First-principles data

Pb6LaO7Cl (C2/m); r2SCAN+rVV10; mean Bader charge on lead atoms 1.24 e; mean Bader charge on lanthanum atoms 2.21 e; mean Bader charge on oxygen atoms -1.27 e; mean Bader charge on chlorine atoms -0.76 e